Crystal	Space group	Case	Method	Remark	Result
MoAl2O6	P4_2/mnm, #136	Nb-on-Mo substitution	r2SCAN with HSE06 band edges	further charges may be stable	(0/-1) charge transition level above the VBM 0.41 eV; (0/-1) charge transition level below the CBM 1.79 eV
Sr4SnSe5	I4	(100) surface, ending in SnSe over SrSe and, on the other side, ending in SrSe over SrSe, SrSe and SrSe	r2SCAN+rVV10	-	mean surface energy γ 0.58 J/m^2; energy separation of unfilled surface states below the conduction-band bottom 0.17 eV; mean tensile surface stress τ (in-plane average) 0.4 N/m
Sn2Sc (001) surface	I4_1/amd, #141	top layer 2 Sn, then Sc and, on the other side, top layer Sc, then Sn	DFT-r2SCAN	-	mean surface energy γ 0.80 J/m^2; mean tensile surface stress τ (in-plane average) 0.5 N/m
guanajuatite (Bi2Se3)	-	Zr-on-Bi substitution, 4c site (0.01, 0.25, 0.17), most favorable growth conditions for this defect	r2SCAN+rVV10 with HSE06 band edges	-	formation energy with the Fermi level at midgap 0.31 eV
Nb3ZrC4 (0001) surface	R-3m, #166	top layer half a plane of Zr, then C	DFT-r2SCAN	-	isotropic surface stress f (tensile positive) 2.1 N/m
Mo2Cu3O9 (001) surface	Pnma, #62	top layer O, then O and Mo	DFT-r2SCAN	-	γ_surf 0.36 J/m^2
NbCa7Si2N9 (101) surface	P2_1/m, #11	top layer N, then Ca, from the bulk band edges	DFT-HSE06	-	electron affinity 0.94 eV
9M-IrBaO3	-	-	DFT-r2SCAN	-	E_form -1.81 eV per atom